According to r2SCAN, an ordered alloy with Ge on 1 of 8 Ga sites in GaAs [F-43m] (neutral Ga7GeAs8 cell of symmetry F-43m, in shear on (111) along [11-2], other stresses relaxed) has a normal strain εn across the shear plane at γ = 21% of 0.6 %, a normal strain εn across the shear plane at γ = 24.5% of 0.4 %, a normal strain εn across the shear plane at γ = 28% of 0.2 %, a normal strain εn across the shear plane at γ = 31.5% of -0.2 %, a normal strain εn across the shear plane at γ = 35% of -0.5 % and a normal strain εn across the shear plane at γ = 38.5% of -0.9 %.